{"compound": "clean Ru(0001)", "system": "reaction HfCp(NMe2)3 → Hf(C5H5)(NMe2)2* + NMe2* (HfCp(NMe2)3 = (cyclopentadienyl)tris(dimethylamido)hafnium) at a full inhibitor layer of hexanethiol (bound by HexSH → C6H13S* + ½ H2; 5.7 per nm²), 1.57 nm² periodic slab model", "method": "r2SCAN+rVV10", "remark": "not checked against measurements; a structure isn't fully relaxed; a surface atom is drawn up, over an unknown barrier; from a constrained structure, not a true saddle; the inhibitors move aside, over an unknown barrier", "TS energy relative to separated reactants [eV]": 6.84, "activation barrier from the adsorbed state [eV]": 7.32, "change in transition-state energy on inhibition, inhibited minus uninhibited, most favourable site on each surface [eV]": 9.33}
{"compound": "clean W(110)", "system": "reaction Hf(MeCp)2Me(OMe) → Hf(MeCp)2(OMe)* + Me* (Hf(MeCp)2Me(OMe) = methoxo(methyl)bis(methylcyclopentadienyl)hafnium) at a full inhibitor layer of pyridine (bound by pyridine → C5H4N* + ½ H2; 4.7 per nm²), 1.48 nm² periodic slab model", "method": "r2SCAN+rVV10", "remark": "not checked against measurements; from a constrained structure, not a true saddle", "TS energy relative to separated reactants [eV]": 4.13, "activation barrier from the adsorbed state [eV]": 4.83, "change in transition-state energy on inhibition, inhibited minus uninhibited, most favourable site on each surface [eV]": 7.21}
{"compound": "amorphous HfO2 with 6.7 OH per nm²", "system": "reaction O-[C4H12NSi]* + Hf(NMe2)4 → O-Hf(NMe2)3* + [C4H12NSi]NMe2 (Hf(NMe2)4 = tetrakis(dimethylamido)hafnium) at a full inhibitor layer of bis(dimethylamino)dimethylsilane (bound by SiMe2(NMe2)2 + H* → SiC4H12N* + C2H7N; 1.7 per nm²), 1.19 nm² cell", "method": "HSE06-D3(BJ)//r2SCAN+rVV10", "remark": "not checked against measurements; a higher saddle may lie on the way; an unconfirmed saddle; one patch of a glass that a learned potential made; other bonds change too", "TS energy relative to separated reactants [eV]": 0.94, "activation barrier from the adsorbed state [eV]": 1.97}
{"compound": "amorphous SiO₂ with 4.1 OH/nm²", "system": "reaction O-[C3H9Si]* + WF6 → O-WF5* + [C3H9Si]F at a full inhibitor layer of (dimethylamino)trimethylsilane (bound by SiMe3(NMe2) + H* → SiC3H9* + C2H7N; 2.8 per nm²), 1.45 nm² periodic slab model", "method": "r2SCAN+rVV10", "remark": "not checked against measurements; one patch of a glass that a learned potential made; the slab has a lower form", "TS energy relative to separated reactants [eV]": 1.18, "activation barrier from the adsorbed state [eV]": 1.53, "E(adsorbed products) − E(separated reactants) [eV]": -0.36, "ΔE, separated reactants → separated products [eV]": -0.34}